We ran N12 on SrPuO4 (R-3m) (remark: doubtful) and found that its density of states within about 0.4 eV of the Fermi level is 0.608 states/eV per atom and its spin polarisation near the Fermi level is 99.99 %.
We ran LDA on VAl5 (P6322) (remark: doubtful: it includes the strain energy of another functional's geometry) and found that its formation energy is -0.15 eV per atom.